DFT results

compound	system	method	remark	(1-/2-) thermodynamic transition level below the conduction band edge [eV]	(1-/2-) thermodynamic transition level above the valence band edge [eV]
O_i in amorphous InGaZnO<sub>4</sub>	at a site where it rests at charge 0 as a peroxide ion, with O bonded to Ga at 1.87 Å, Zn at 2.24 Å, and O bonded to Zn at 2.02 Å, Zn at 2.17 Å, In at 2.31 Å	r²SCAN	a learned potential made the glass; not checked against measurements, and a related check on crystals missed; a single hole may be bound too weakly; one site in one model	0.92	0.62